When Ge substituting for Al (GeAl) in LaYAl₂O₆ (space group Imm2, orthorhombic) (1 out of 8) is calculated with SevenNet-0 (machine-learned potential), the substitution energy is 4.92 eV.